First-principles data

BaPdAgSb₂ (Cmme), Ge replacing Sb (4-fold site), 1/12 substitution by r²SCAN => electronic density of states near the Fermi level (within about 0.4 eV) 0.365 states/eV per atom
Ta₃WCo₈ (P3m1), Hf replacing Ta (next to 12 Co, 1 Ta and 3 W), 1/9 substitution by r²SCAN => electronic density of states near the Fermi level (within about 0.4 eV) 1.363 states/eV per atom
Ti4CrCN4 (R-3m), neutral C vacancy, 40-atom cell by GGA-PBEsol => electronic density of states near the Fermi level (within about 0.4 eV) 0.407 states/eV per atom, electron spin polarization in an energy window around EF 1.26 %, M_tot per cell 8.088 μ_B, largest on-site spin moment 1.943 μ_B
NbFe₂Pd (P4/mmm), neutral Fe-on-Nb antisite defect, 32 atoms per supercell by r²SCAN => electronic density of states near the Fermi level (within about 0.4 eV) 0.646 states/eV per atom, electron spin polarization in an energy window around EF -69.66 %, M_tot per cell 29.94 μ_B, largest on-site spin moment 3.148 μ_B
FeCoPd4Ni10 (C2/m) by r²SCAN => electronic density of states near the Fermi level (within about 0.4 eV) 0.980 states/eV per atom, electron spin polarization in an energy window around EF -66.64 %, largest on-site spin moment 3.118 μ_B, ΔH_mix relative to CoPd₂Ni₅ (Immm) and FePd₂Ni₅ (Immm) -3.968 meV atom⁻¹
Ca₃Hf₂TaN₆ (C2/m), Zr replacing Hf, 1/6 substitution by HSE => electronic density of states near the Fermi level (within about 0.4 eV) 0.136 states/eV per atom
TaAlCu₄ (F4̄3m) by AM05 => electronic density of states near the Fermi level (within about 0.4 eV) 0.709 states/eV per atom
CaIrAl₄Si₂ (P4/mmm), Mg replacing Ca, 1/4 substitution by GGA-PBEsol => electronic density of states near the Fermi level (within about 0.4 eV) 0.228 states/eV per atom